Calculated properties

InPrRa₂Te₅ in Cmc2₁ / r2SCAN+rVV10, without spin-orbit coupling / mean electron mass 0.25 m_e
orthorhombic SnSrO₃ in Pnma / r2SCAN, without spin-orbit coupling, over all directions / mean electron mass 0.37 m_e
corundum-type Ta₂Mg₄O₉ / DFT-r2SCAN / mean electron mass 1.42 m_e
ordered MgSn₀.₅Ge₀.₅P₂ in I-4 / HSE06 with spin-orbit coupling where it matters, over all directions / mean electron mass 0.43 m_e
S4N2 in P42nm / HSE06 with spin-orbit coupling where it matters / mean electron mass 1.47 m_e
high-BaSi₂O₅ / r2SCAN, without spin-orbit coupling, over all directions / mean electron mass 0.49 m_e
kesterite-type SnZnCu₂Se₄ / HSE06 with spin-orbit coupling where it matters, over all directions / mean electron mass 0.11 m_e
ZnCuAgGeTe₄ in I-4 / HSE06 with spin-orbit coupling where it matters, over all directions / mean electron mass 0.18 m_e
MgSb2O6 in P-31m / r2SCAN, without spin-orbit coupling, over all directions / mean electron mass 0.34 m_e
CdRbGeAs₂ in P-1 / r2SCAN+rVV10, without spin-orbit coupling, over all directions / mean electron mass 0.46 m_e
defect chalcopyrite In₂HgTe₄ in I-4 / HSE06 with spin-orbit coupling where it matters, over all directions / mean electron mass 0.11 m_e
ScAl3N4 in Cm / r2SCAN, over all directions / mean electron mass 0.35 m_e
SiS₂ in P2₁/c, carriers: electrons / HSE06 with spin-orbit coupling where it matters, over all directions / mean electron mass 0.68 m_e
SbSe₂ in C2/m / DFT-r2SCAN / mean electron mass 0.32 m_e
Tl₄SiS₄ in Cc / r2SCAN, without spin-orbit coupling, over all directions / mean electron mass 1.00 m_e
ilmenite SnCdO₃ in R-3 / r2SCAN, without spin-orbit coupling, over all directions / mean electron mass 0.21 m_e
MgAs₂O₆ in P-31m / r2SCAN, without spin-orbit coupling, over all directions / mean electron mass 0.40 m_e
BeZnO₂ in I-42d / HSE06 with spin-orbit coupling where it matters, over all directions / mean electron mass 0.40 m_e
RhSbTe in P213 / HSE06 with spin-orbit coupling where it matters, over all directions / mean electron mass 1.24 m_e
zircon-type ScAsO₄ in I4₁/amd / DFT-r2SCAN / mean electron mass 0.62 m_e
ordered Mg₀.₂₅Zn₀.₇₅O in Cm / HSE06 with spin-orbit coupling where it matters, over all directions / mean electron mass 0.29 m_e
Cu2ZnSnS4 in I-42m / HSE06 with spin-orbit coupling where it matters, over all directions / mean electron mass 0.19 m_e
TiSiO₄ in I4₁/amd / DFT-r2SCAN / mean electron mass 5.45 m_e
zinc-blende CdS / r2SCAN+rVV10, without spin-orbit coupling, over all directions / mean electron mass 0.16 m_e; vs expt.: CdS (P63mc): electron mass = 0.2 m_e (at Γ)
SrAs2S4 in P1 / HSE06 with spin-orbit coupling where it matters, over all directions / mean electron mass 0.39 m_e
AlAuTe₂ in I-42d / HSE06 with spin-orbit coupling where it matters, over all directions / mean electron mass 0.10 m_e
MoMg₃O₆ in R-3 / DFT-r2SCAN / mean electron mass 3.33 m_e
CaHgO2 in R-3m / HSE06 with spin-orbit coupling where it matters, over all directions / mean electron mass 0.69 m_e
Ag2ZnSnS4 in I-42m / r2SCAN+rVV10, without spin-orbit coupling, over all directions / mean electron mass 0.16 m_e
ZrSrF₆ in Cmme / r2SCAN+rVV10, without spin-orbit coupling, over all directions / mean electron mass 9.40 m_e
Sc₂CaSe₄ in Fd-3m / r2SCAN, without spin-orbit coupling, over all directions / mean electron mass 0.72 m_e
Ag2GeTe2S in Cmc21 / r2SCAN+rVV10 / mean electron mass 0.12 m_e